{"formula": "TlRb2Po6", "sg": "I4/mmm", "xc": "r2SCAN+rVV10", "width of the energy window where the principal components of Re ε differ in sign [eV]": 3.03, "C* value in CIELAB colour space": 6, "L* value": 86, "colour coordinate a*": -2, "CIELAB yellow-blue coordinate b*": 6, "lowest principal plasma energy [eV]": 0.44}
{"formula": "ZnLaCsTe3", "sg": "Cmcm", "xc": "r2SCAN+rVV10", "max. Brillouin FOM (n⁷p²/ρv) [10⁻⁹ m² s/kg]": 1392.2, "dn_avg/dP [10⁻³ per GPa]": 59.44, "highest photoelastic stress coefficient [per TPa]": 23.62, "maximum acousto-optical figure of merit n⁶p²/(ρv³) for longitudinal sound waves [10⁻¹⁵ s³/kg]": 212.9}